First-principles data

[r2SCAN] Hg₃Cu₇ (C2/m), +3% uniaxial strain parallel to [001]: density of states within about 0.2 eV of the Fermi energy = 0.264 states/eV per atom, uniaxial normal stress (compression negative) = 1.512 GPa
[LDA+U] Cs₂UO₂Cl₄ (C2/m), (001)-plane biaxial strain: +2.25%, cell clamped out of plane (remark: doubtful): electron effective mass m* = 8.64 mₑ
[GFN1-xTB (tight binding)] B₄SbAsP₂ (Pm), [010]–[001] shear strain: +4.5%: calculated minimum direct energy gap = 1.603 eV
[MACE-MPA-0 (machine-learned potential)] V₇Ag (I4/mmm): elastic modulus C44 = 39.23 GPa, νH = 0.367, vL (polycrystal) = 5.339 km s⁻¹, isotropic aggregate VS = 2.447 km s⁻¹, Debye characteristic temperature from elastic data = 341.2 K
[MACE-MPA-0 (machine-learned potential)] LuNi₄Ga₂Al (R3̄m), (101̄0) in-plane biaxial strain of +1%: energy relative to the unstrained structure = 0.931 meV/atom, mean in-plane stress σ∥ (positive = tensile) = 1.100 GPa
[mTASK] C₄Si (R3m): calculated minimum direct energy gap = 3.915 eV
[HSE06+D3] H5NCl2 (Imm2), +5.4% shear strain between [010] and [001]: calculated minimum direct energy gap = 6.834 eV, energy relative to the unstrained structure = 0.314 meV/atom, τ = 0.129 GPa
[r2SCAN] Ga₅Al₂N₅Sb₂ (R3m): density of states within about 0.4 eV of the Fermi energy = 0.127 states/eV per atom